Simulation summary

the splitting of surface-bound N₂H₄ into 2 surface-bound NH₂ fragments on the (111) face of rhodium already carrying 4.0 NH per square nanometer (supercell area of 1.01 nm²) was studied in harmonic transition-state theory on RPBE//rev-vdW-DF2, where its log10 of the forward rate constant in s⁻¹ at 200 °C equals 6.3, its log10 of the forward rate constant in s⁻¹ at 300 °C equals 7.3, its log10 of the forward rate constant in s⁻¹ at 400 °C equals 8.1 and its log10 of the reverse rate constant in s⁻¹ at 300 °C, per site at unit coverages equals 0.1.

Within harmonic transition-state theory on rev-vdW-DF2, the reaction CH3N(C)CHCN(CH)CH3* + O* → CH3N(C)CHCN(C)CH3* + OH* on Co(0001) (remark: this method missed its lab check on barriers) is found to have a log10 of the forward rate coefficient in s⁻¹ per surface site at 200 °C, for unit coverages of the reactants of 2.9, a log10 of the forward rate coefficient in s⁻¹ per surface site at 300 °C, for unit coverages of the reactants of 4.6, a log10 of the forward rate coefficient in s⁻¹ per surface site at 400 °C, for unit coverages of the reactants of 5.9 and a log10 of the reverse rate constant in s⁻¹ at 300 °C, per site at unit coverages of 4.2.

Within harmonic transition-state theory on RPBE//rev-vdW-DF2, Ta(NH₂)* + CH₃OH* formation from Ta(CH₃OH)(NH₂)* on the (10-11) plane of ε-TaN with a terminating N layer is found to have a log10 of the forward rate constant in s⁻¹ at 200 °C of 7.3, a log10 of the forward rate constant in s⁻¹ at 300 °C of 8.4, a log10 of the forward rate constant in s⁻¹ at 400 °C of 9.3 and a log10 of the reverse rate constant in s⁻¹ at 300 °C, per site at unit coverages of 8.5.

Within harmonic transition-state theory on RPBE//rev-vdW-DF2, BC* dissociation into B* and C* on Mo(110) is found to have a log10 of the forward rate constant in s⁻¹ at 200 °C of 0.6, a log10 of the forward rate constant in s⁻¹ at 300 °C of 2.9, a log10 of the forward rate constant in s⁻¹ at 400 °C of 4.4 and a log10 of the reverse rate constant in s⁻¹ at 300 °C, per site at unit coverages of 6.9.

Within harmonic transition-state theory on r2SCAN+rVV10//rev-vdW-DF2, the decomposition of SiCl₄* to SiCl₃* + Cl* over silicon-terminated tetragonal MoSi₂(112) with preadsorbed oxygen (12.1 atoms/nm²) (supercell area of 1.24 nm²) (remark: the same calculation in rev-vdW-DF2 missed its lab check on clean surfaces' barriers; the surface itself rearranges; the layer has a lower arrangement that the search missed; may include a further rebuilding of the surface) is found to have a log10 of the forward rate constant in s⁻¹ at 200 °C of -3.1, a log10 of the forward rate constant in s⁻¹ at 300 °C of -0.3 and a log10 of the forward rate constant in s⁻¹ at 400 °C of 1.7.

the reaction cyclo[C(CH3)(NCH3)N(CH3)Si]* → SiN(C(CH3)(NCH3))(CH3)* on Ru(10-11) was studied in harmonic transition-state theory on optB88-vdW//rev-vdW-DF2 (remark: the same calculation in rev-vdW-DF2 missed its lab check on barriers; a pose with a barely broken bond is lower; DFT didn't follow the whole path), where its log10 of the forward rate constant in s⁻¹ at 200 °C equals 6.5, its log10 of the forward rate constant in s⁻¹ at 300 °C equals 7.6 and its log10 of the forward rate constant in s⁻¹ at 400 °C equals 8.3.

Within harmonic transition-state theory on r2SCAN+rVV10//rev-vdW-DF2, the decomposition of surface-bound CCHCHCCCHO to surface-bound CCHCHCCCO and hydrogen adatom on Ir(211) (remark: the same calculation in rev-vdW-DF2 missed its lab check on barriers) is found to have a log10 of the forward rate constant in s⁻¹ at 200 °C of 6.3, a log10 of the forward rate constant in s⁻¹ at 300 °C of 7.6, a log10 of the forward rate constant in s⁻¹ at 400 °C of 8.6 and a log10 of the reverse rate constant in s⁻¹ at 300 °C, per site at unit coverages of 4.1.

C₂H₅* + O* → CH₃CH* + OH* on Cu(111) was studied in harmonic transition-state theory on optB88-vdW//rev-vdW-DF2 (remark: the same calculation in rev-vdW-DF2 missed its lab check on barriers), where its log10 of the forward rate coefficient in s⁻¹ per surface site at 200 °C, for unit coverages of the reactants equals 1.9, its log10 of the forward rate coefficient in s⁻¹ per surface site at 300 °C, for unit coverages of the reactants equals 3.8, its log10 of the forward rate coefficient in s⁻¹ per surface site at 400 °C, for unit coverages of the reactants equals 5.2 and its log10 of the reverse rate constant in s⁻¹ at 300 °C, per site at unit coverages equals 4.7.

Within harmonic transition-state theory on rev-vdW-DF2, the reaction Ni(tmeda)Cl2* → Ni(tmeda)Cl* + Cl* on Ni/Si-terminated NiSi(111) (tmeda: tetramethylethylenediamine) (remark: this method missed its lab check on barriers; it probably has a faster way to split; further bonds break past the saddle) is found to have a log10 of the forward rate constant in s⁻¹ at 200 °C of 11.4, a log10 of the forward rate constant in s⁻¹ at 300 °C of 11.6, a log10 of the forward rate constant in s⁻¹ at 400 °C of 11.8, a log10 of the reverse rate constant in s⁻¹ at 300 °C, per site at unit coverages of -5.8 and a log10 of the reactive uptake coefficient per gas-surface collision at T = 300 °C of 0.0.

the AlH(CH₃)₂* + NiCl₂* → AlH(CH₃)₂Cl* + NiCl* step on the (110) surface of NiAl with mixed Al/Ni termination was studied in harmonic transition-state theory on RPBE//rev-vdW-DF2 (remark: only an estimate, as no saddle converged; further bonds break past the saddle), where its log10 of the forward rate coefficient in s⁻¹ per surface site at 200 °C, for unit coverages of the reactants equals -0.8, its log10 of the forward rate coefficient in s⁻¹ per surface site at 300 °C, for unit coverages of the reactants equals 1.3, its log10 of the forward rate coefficient in s⁻¹ per surface site at 400 °C, for unit coverages of the reactants equals 2.9 and its log10 of the reverse rate constant in s⁻¹ at 300 °C, per site at unit coverages equals 4.9.

Within harmonic transition-state theory on optB88-vdW//rev-vdW-DF2, the loss of H from cyclo[CH₂CH₂CHCHCH](a) to yield CpH(a) + H(a) on Al₃Ti (Al-terminated (110) surface) (remark: the same calculation in rev-vdW-DF2 missed its lab check on barriers) is found to have a log10 of the forward rate constant in s⁻¹ at 200 °C of 3.6, a log10 of the forward rate constant in s⁻¹ at 300 °C of 5.3, a log10 of the forward rate constant in s⁻¹ at 400 °C of 6.5 and a log10 of the reverse rate constant in s⁻¹ at 300 °C, per site at unit coverages of 7.7.

Within harmonic transition-state theory on rev-vdW-DF2, CNH₂* → NH₂* + C* on Al-terminated RuAl(100) (remark: this method missed its lab check on barriers) is found to have a log10 of the forward rate constant in s⁻¹ at 200 °C of 7.2, a log10 of the forward rate constant in s⁻¹ at 300 °C of 8.4, a log10 of the forward rate constant in s⁻¹ at 400 °C of 9.2 and a log10 of the reverse rate constant in s⁻¹ at 300 °C, per site at unit coverages of 0.8.

the reaction Ti(N(CH3)2)2(HCl)NCl* → Ti(N(CH3)2)2NCl* + HCl* on N/Ti-terminated TiN(100) was studied in harmonic transition-state theory on r2SCAN+rVV10//rev-vdW-DF2 (remark: the same calculation in rev-vdW-DF2 missed its lab check on barriers; the barrier may be far too high, as the path may not begin at the reactant's lowest pose; a reactant or product has no intact minimum), where its log10 of the forward rate constant in s⁻¹ at 200 °C equals 4.2, its log10 of the forward rate constant in s⁻¹ at 300 °C equals 5.9 and its log10 of the forward rate constant in s⁻¹ at 400 °C equals 7.1.

Within harmonic transition-state theory on optB88-vdW//rev-vdW-DF2, surface decomposition of SiH₃CH₃* to SiH₂CH₃* + H* on the Si termination of NbSi₂(10-12) (remark: the same calculation in rev-vdW-DF2 missed its lab check on barriers) is found to have a log10 of the forward rate constant in s⁻¹ at 200 °C of 12.9, a log10 of the forward rate constant in s⁻¹ at 300 °C of 13.0, a log10 of the forward rate constant in s⁻¹ at 400 °C of 13.0, a log10 of the reverse rate constant in s⁻¹ at 300 °C, per site at unit coverages of 7.7 and a log10 of the reactive uptake coefficient per gas-surface collision at T = 300 °C of 0.0.

Within harmonic transition-state theory on RPBE//rev-vdW-DF2, the H₂O(a) + Br(a) → HBr(a) + OH(a) step on a β-Mo₂N(001) slab with both Mo and N in the terminating layer (remark: only an estimate, as no saddle converged) is found to have a log10 of the forward rate coefficient in s⁻¹ per surface site at 200 °C, for unit coverages of the reactants of -2.0, a log10 of the forward rate coefficient in s⁻¹ per surface site at 300 °C, for unit coverages of the reactants of 0.6 and a log10 of the forward rate coefficient in s⁻¹ per surface site at 400 °C, for unit coverages of the reactants of 2.4.

surface decomposition of C₂H₂* to CHC* + H* on the Si termination of TaSi₂(10-12) was studied in harmonic transition-state theory on optB88-vdW//rev-vdW-DF2 (remark: the same calculation in rev-vdW-DF2 missed its lab check on barriers), where its log10 of the forward rate constant in s⁻¹ at 200 °C equals 4.0, its log10 of the forward rate constant in s⁻¹ at 300 °C equals 5.6, its log10 of the forward rate constant in s⁻¹ at 400 °C equals 6.8, its log10 of the reverse rate constant in s⁻¹ at 300 °C, per site at unit coverages equals 4.2 and its log10 of the reactive uptake coefficient per gas-surface collision at T = 300 °C equals 0.0.

the surface step SiH₄* + Br* ⟶ SiH₃* + HBr* on C54-type TiSi₂(111) terminated by Si was studied in harmonic transition-state theory on r2SCAN+rVV10//rev-vdW-DF2 (remark: the same calculation in rev-vdW-DF2 missed its lab check on barriers; a pose with a barely broken bond is lower), where its log10 of the forward rate coefficient in s⁻¹ per surface site at 200 °C, for unit coverages of the reactants equals 1.8, its log10 of the forward rate coefficient in s⁻¹ per surface site at 300 °C, for unit coverages of the reactants equals 3.2 and its log10 of the forward rate coefficient in s⁻¹ per surface site at 400 °C, for unit coverages of the reactants equals 4.3.

the reaction Ta(CH3)3Cl* + AlH(CH3)2Cl* → TaH(CH3)3Cl* + Al(CH3)2Cl* on Al-terminated Al3Ta(110) was studied in harmonic transition-state theory on rev-vdW-DF2 (remark: this method missed its lab check on barriers), where its log10 of the forward rate coefficient in s⁻¹ per surface site at 200 °C, for unit coverages of the reactants equals 1.1, its log10 of the forward rate coefficient in s⁻¹ per surface site at 300 °C, for unit coverages of the reactants equals 2.9, its log10 of the forward rate coefficient in s⁻¹ per surface site at 400 °C, for unit coverages of the reactants equals 4.2 and its log10 of the reverse rate constant in s⁻¹ at 300 °C, per site at unit coverages equals 3.4.

SiH₃OH* dissociation to SiH₃* + OH* over the Ru/Si-terminated CsCl-type RuSi(110) slab was studied in harmonic transition-state theory on RPBE//rev-vdW-DF2 (remark: it probably has a faster way to split), where its log10 of the forward rate constant in s⁻¹ at 200 °C equals 1.4, its log10 of the forward rate constant in s⁻¹ at 300 °C equals 3.3, its log10 of the forward rate constant in s⁻¹ at 400 °C equals 4.7, its log10 of the reverse rate constant in s⁻¹ at 300 °C, per site at unit coverages equals 8.4 and its log10 of the reactive uptake coefficient per gas-surface collision at T = 300 °C equals -4.7.

Within harmonic transition-state theory on optB88-vdW//rev-vdW-DF2, the dissociation step *Al(C₂H₅)Cl → *AlCl + *C₂H₅ on the (110) facet of CoAl terminated by both Al and Co (remark: the same calculation in rev-vdW-DF2 missed its lab check on barriers) is found to have a log10 of the forward rate constant in s⁻¹ at 200 °C of 7.5, a log10 of the forward rate constant in s⁻¹ at 300 °C of 8.2, a log10 of the forward rate constant in s⁻¹ at 400 °C of 8.7 and a log10 of the reverse rate constant in s⁻¹ at 300 °C, per site at unit coverages of 8.0.

Within harmonic transition-state theory on RPBE//rev-vdW-DF2, CH₂CHCH₂* ⟶ CH₂CCH₂* + H* at the Ni-terminated (100) facet of δ-phase Ni₂Si (lattice constants b < a < c) is found to have a log10 of the forward rate constant in s⁻¹ at 200 °C of -0.9, a log10 of the forward rate constant in s⁻¹ at 300 °C of 1.5, a log10 of the forward rate constant in s⁻¹ at 400 °C of 3.1 and a log10 of the reverse rate constant in s⁻¹ at 300 °C, per site at unit coverages of 7.6.

AlH(CH₃)₂* + CuI* -> AlH(CH₃)₂I* + Cu* on Al-terminated θ-CuAl₂ (001) was studied in harmonic transition-state theory on rev-vdW-DF2 (remark: this method missed its lab check on barriers; the surface itself rearranges), where its log10 of the forward rate coefficient in s⁻¹ per surface site at 200 °C, for unit coverages of the reactants equals 5.1, its log10 of the forward rate coefficient in s⁻¹ per surface site at 300 °C, for unit coverages of the reactants equals 6.2, its log10 of the forward rate coefficient in s⁻¹ per surface site at 400 °C, for unit coverages of the reactants equals 7.1 and its log10 of the reverse rate constant in s⁻¹ at 300 °C, per site at unit coverages equals 9.1.

Within harmonic transition-state theory on RPBE//rev-vdW-DF2, the decomposition of surface-bound WCl₃ to surface-bound WCl₂ and chlorine adatom on W(110) (remark: the barrier may be far too high, as the path may not begin at the reactant's lowest pose; further bonds break past the saddle) is found to have a log10 of the forward rate constant in s⁻¹ at 200 °C of 5.0, a log10 of the forward rate constant in s⁻¹ at 300 °C of 6.4, a log10 of the forward rate constant in s⁻¹ at 400 °C of 7.3 and a log10 of the reverse rate constant in s⁻¹ at 300 °C, per site at unit coverages of 0.6.

Within harmonic transition-state theory on r2SCAN+rVV10//rev-vdW-DF2, the reaction SiF* → F* + Si* on Si-terminated PtSi(011) (axes b < a < c) (remark: the same calculation in rev-vdW-DF2 missed its lab check on barriers) is found to have a log10 of the forward rate constant in s⁻¹ at 200 °C of 3.3, a log10 of the forward rate constant in s⁻¹ at 300 °C of 4.9, a log10 of the forward rate constant in s⁻¹ at 400 °C of 6.1 and a log10 of the reverse rate constant in s⁻¹ at 300 °C, per site at unit coverages of 0.4.